Calculated properties

HSE06-D3(BJ)//r2SCAN+rVV10 with a ωB97M-V cluster correction run on α-cristobalite SiO2(101) with 4.9 Cl per nm², etch step (*O)2SiCl2 + HCl(g) → (*O)SiCl3 + *OH (HCl breaking the Si-O back bond; once the site has reacted with 1 HCl), 1.63 nm² cell (remark: r2SCAN+rVV10 missed its lab check on barriers) finished: ΔE‡ relative to the adsorbed reactants = 1.70 eV, ETS (relative to separated reactants) = 1.56 eV, reverse barrier = 0.59 eV, overall energy barrier (largest rise from any state to a later one) = 1.70 eV
r2SCAN+rVV10 run on Ge(110) with a single hydrogen atom chemisorbed on each first-layer germanium atom, etch step (*Ge)(*GeH)2Ge• + CH3Cl(g) → (*Ge)(*GeH)2GeCl + CH3(g) (the dangling bond taking Cl from CH3Cl), lateral cell size: 1.36 nm² (remark: this method missed its lab check on barriers; semilocal DFT tends to lower or remove radicals' barriers) finished: ΔE‡ relative to the adsorbed reactants = 0.39 eV, ETS (relative to separated reactants) = 0.18 eV, reverse barrier from the adsorbed products = 0.47 eV, overall reaction barrier, taken as the greatest climb from any state to a later one on the energy profile including desorption = 0.39 eV